First-principles data

KNa2Cu3Te3 (space group P-6m2) / DFT-HSE06 / calculated smallest direct band-gap energy E$_{g}$,dir: 1.72 eV
MgBaPH (space group #129) / DFT-r2SCAN / calculated smallest direct band-gap energy E$_{g}$,dir: 1.98 eV